Calculated properties

crystal; symmetry; case; theory; remark; net spin on all the Hf atoms [electrons]; net spin on all the La atoms [electrons]; net spin on all the O atoms [electrons]
polar orthorhombic HfO2; Pca21, orthorhombic; La–vacancy complex (La(Hf)–V(O)), defect charge 0, S = 1/2, O position (3 × Hf, d_avg = 2.10 Å), ~C1 point symmetry; PBEsol on HSE06 geometries; the electron may be partly the host's own; 0.47; 0.20; 0.33